ordered In0.5Ga0.5S (space group P-3m1), two-dimensional structure, layer count 2
functional: PBE+D3
ionisation energy: 6.22 eV

HfO2 (space group P42/nmc), (100) surface, 8.9 Å film
functional: PBE
ionisation energy: 5.08 eV